Formula & System & Method & Remark & Result \\
\hline
(0001) surface of ruthenium with every fcc hollow occupied by one hydrogen atom & O atom (in HO4Ru; bonded to Ru; one of 2 alike) of reacted RuO4 (turned into HO4Ru (with H from the slab, on Ru)), θ = 0.99 nm⁻² & r2SCAN+rVV10 & other products may be lower & oxygen–ruthenium bond length 1.68 Å; perpendicular height above the outermost heavy atom of the adsorbate-free substrate 3.6 Å \\
bare RuAl(110) & O atom (in O3Ru; bonded to Ru, and to Al and Ru of the surface) of reacted RuO4 (split into O2Ru (on Al and Ru) and 2 × O (on Al and Ru)), coverage 1.00 per nm² & r2SCAN+rVV10 & other products may be lower & oxygen–ruthenium bond length 1.95 Å; oxygen–aluminum bond distance to the surface 1.83 Å; oxygen–ruthenium bond distance to the surface 2.09 Å; perpendicular height above the outermost heavy atom of the adsorbate-free substrate 1.5 Å \\